DFT results

Within HISS, Sb on N's site in beta-Si3N4 (P63/m) (on the N site with 3 Si neighbours at a mean 1.74 Å, net spin 0 μB at charge 0 and 1 μB at charge -1) (remark: it has rearranged away from the named sites; one charge is never the lowest (negative U); this method missed its lab check) is found to have a (0/-) thermodynamic transition level above the valence band edge of 5.56 eV and a (0/-) thermodynamic transition level below the conduction band edge of 1.07 eV.

Zr-site Fe in monoclinic zirconium dioxide (most favourable atomic arrangement for each defect charge) was studied in HSE (remark: not checked against measurements), where its Ω_rel for q = -2 with E_F at the valence-band maximum equals 1.8 Å³ and its relaxation volume at charge -2, Fermi level at the bottom of the conduction band equals 2.9 Å³.